DFT results

| Crystal | Symmetry | Case | observed | Theory | Computed band-gap energy [eV] |
|---|---|---|---|---|---|
| 4H-SiC | P63mc | +1.5% biaxial strain in the (10-10) plane | unstrained SiC (4H, P63mc): band gap 3.2 eV (indirect) | HSE06 | 2.95 |
| La$_4$NiPt$_3$Zn$_2$ | Cm, #8 | - | - | AM05 | 0.00 |